Computed values

According to HSE06 ΔSCF on r²SCAN geometries, an O atom (neighbours Ga at 1.88 Å (which has 4 O), Ga at 2.03 Å (5 O), In at 2.12 Å (5 O); 2.09 Å from the defect) at an O vacancy (charge +2; the missing O was bonded to 1 In, 1 Ga and 2 Zn; nearest metals Ga at 1.9 Å, In at 2.1 Å, Zn at 2.5 Å, Zn at 2.5 Å and In at 3.7 Å) in melt-quenched amorphous InGaZnO4 (quench rate 3 K/ps) (remark: not checked against measurements; a learned potential made the glass; without the cell's charged background, about 0.2 eV higher per unit of positive charge) has a ΔBE(O 1s) relative to the O mean in the defect-free film of 0.38 eV.